{"formula": "MgV₂O₂F₈", "sg": "C2/m", "case": "2D sheet, 3 monolayers", "xc": "rVV10", "E_vac − E_CBM [eV]": 6.61}
{"formula": "Hf₂S₃Se", "sg": "Pm", "case": "2D sheet, 4 monolayers", "xc": "optB88-vdW", "remark": "doubtful", "E_vac − E_CBM [eV]": 5.28}
{"formula": "TiPtSe₄", "sg": "C2/m", "case": "2D sheet, 2 monolayers", "xc": "r2SCAN+D3(BJ)", "E_vac − E_CBM [eV]": 4.94}
{"formula": "CdZn₃S₂Se₂", "sg": "Cm", "case": "(010) facet, 9.9 Å thick", "xc": "SOGGA", "E_vac − E_CBM [eV]": 3.97}
{"formula": "B2S2O9", "case": "neutral B vacancy in a sheet, 52-atom cell", "xc": "DFT (PBEsol)", "remark": "doubtful", "E_vac − E_CBM [eV]": 8.98}
{"formula": "Pb5SnSe6", "sg": "Amm2", "case": "sheet, 1 layer", "xc": "rev-vdW-DF2", "remark": "doubtful", "E_vac − E_CBM [eV]": 3.34}
{"formula": "CdZn3Se3Te", "sg": "P3m1", "case": "(11-20) surface, 8.2 Å film", "xc": "r2SCAN meta-GGA", "E_vac − E_CBM [eV]": 3.61}
{"formula": "B-tantala", "case": "(110) facet, 9.1 Å thick", "xc": "HSEsol", "E_vac − E_CBM [eV]": 3.23, "experiment": "Ta2O5 (phase not stated): electron affinity 3.3 eV"}
{"formula": "Ra₂TeH₂", "sg": "I4/mmm", "case": "(101) facet, 4.2 Å thick", "xc": "DFT (PBEsol)", "E_vac − E_CBM [eV]": 1.20}
{"formula": "uranyl fluoride (UO₂F₂)", "case": "2D sheet", "xc": "HISS", "E_vac − E_CBM [eV]": 4.43}
{"formula": "SrHN", "sg": "Cmcm", "case": "(001) surface, 16.3 Å film", "xc": "HISS", "E_vac − E_CBM [eV]": 0.95}
{"formula": "MgCd₄Se₅", "sg": "Cm", "case": "(010) facet, 8.6 Å thick", "xc": "HSE12s", "E_vac − E_CBM [eV]": 3.95}
{"formula": "Pb₅Se₂Te₃", "sg": "R3̄m", "case": "(112̄0) facet, 8.9 Å thick", "xc": "HISS", "E_vac − E_CBM [eV]": 3.61}
{"formula": "copper(II) tantalate (CuTa₂O₆)", "sg": "P1̄", "case": "(100) facet, 7.3 Å thick", "xc": "HSE06 hybrid DFT", "remark": "not the ground state", "E_vac − E_CBM [eV]": 4.10}
{"formula": "tin sesquisulfide (Sn₂S₃)", "case": "neutral Sn vacancy defect (6-fold site) in a sheet, 30-atom simulation cell", "xc": "TASK", "remark": "doubtful", "E_vac − E_CBM [eV]": 4.09}
{"formula": "SiC", "sg": "R3m", "case": "sheet, 2 layers", "xc": "HISS", "remark": "doubtful", "E_vac − E_CBM [eV]": 2.33, "experiment": "SiC (6H, P63mc): electron affinity 3.7 eV (300 K)"}
{"formula": "Cs2Rb2OAt2", "sg": "I4/mmm", "case": "(100) surface, 8.5 Å film", "xc": "DFT (PBEsol)", "E_vac − E_CBM [eV]": 2.09}
{"formula": "uranyl metaborate (UB₂O₆)", "case": "substitutional Be impurity at the B site in a sheet, 1 in every 6 substituted", "xc": "N12", "E_vac − E_CBM [eV]": 7.93}
{"formula": "MgHg₂Te₃", "sg": "Cmc2₁", "case": "(100) facet, 13.7 Å thick", "xc": "DFT (PBEsol)", "E_vac − E_CBM [eV]": 4.23}
{"formula": "Pb₄Se₃Te", "sg": "P4/mmm", "case": "(110) facet, 15.5 Å thick", "xc": "r2SCAN meta-GGA", "E_vac − E_CBM [eV]": 3.81}
{"formula": "Ga4N3As", "sg": "Cm", "case": "(010) surface, 6.7 Å film", "xc": "HSE06 hybrid DFT", "E_vac − E_CBM [eV]": 3.78}
{"formula": "CdBiS₂Cl", "sg": "C2/m", "case": "(110) facet, 11.3 Å thick", "xc": "r2SCAN meta-GGA", "E_vac − E_CBM [eV]": 3.84}
{"formula": "CoSnF₆", "sg": "R3̄", "case": "(101̄0) facet, 6.0 Å thick", "xc": "WC", "E_vac − E_CBM [eV]": 6.44}
{"formula": "MgLu₂TiO₆", "sg": "R3̄", "case": "(112̄0) facet, 5.4 Å thick", "xc": "DFT (PBEsol)", "E_vac − E_CBM [eV]": 2.74}